Simulation summary

HSE06 predicts that a pair made of a substitutional S dopant and the F interstitial in Si (lowest-energy configuration for each charge state) (remark: it may have changed its form) has a change in formation energy at -2% biaxial strain in the (001) plane in the most favourable orientation (charge +1, Fermi level at the valence band top) of 205 meV, a change in formation energy at +2% biaxial strain in the (001) plane in the most favourable orientation (charge +1, Fermi level at the valence band top) of -54 meV and a change in formation energy at +1% strain under uniaxial stress along [110] in the most favourable orientation (charge +1, Fermi level at the valence band top) of -88 meV.

HSE06 predicts that a pair made of a vacant As site and the H interstitial in AlAs (lowest-energy configuration for each charge state) (remark: a charge isn't stable at this strain; not checked against measurements) has a change in formation energy at -2% biaxial strain in the (001) plane in the most favourable orientation (charge -1, Fermi level at the valence band top) of -308 meV.

HSE06 gives Ga on Si's site next to a vacancy of Si in zinc-blende SiGe (F-43m) (an ordered alloy, in its lowest form at each charge) (remark: it may have changed its form; not checked against measurements) a change in formation energy at -2% biaxial strain in the (001) plane in the most favourable orientation (charge 0) of -451 meV.

HSE06 predicts that a pair made of a vacant C site and the H interstitial in zinc-blende SiC (lowest-energy configuration for each charge state) (remark: a charge isn't stable at this strain; not checked against measurements) has a change in formation energy at -2% biaxial strain in the (001) plane in the most favourable orientation (charge 0) of -300 meV and a change in formation energy at +2% biaxial strain in the (001) plane in the most favourable orientation (charge 0) of -225 meV.

HSE06 predicts that a pair made of N at the P position and a vacant P site in GaP (lowest-energy configuration for each charge state) (remark: a charge isn't stable at this strain; not checked against measurements) has a change in formation energy at -2% biaxial strain in the (001) plane in the most favourable orientation (charge +3, Fermi level at the valence band top) of 128 meV.

HSE06 predicts that a pair made of a vacant B site and the H interstitial in cubic BAs (lowest-energy configuration for each charge state) (remark: it may have changed its form; not checked against measurements) has a change in formation energy at -2% biaxial strain in the (001) plane in the most favourable orientation (charge -2, Fermi level at the valence band top) of -229 meV and a change in formation energy at -1% strain under uniaxial stress along [110] in the most favourable orientation (charge -2, Fermi level at the valence band top) of -160 meV.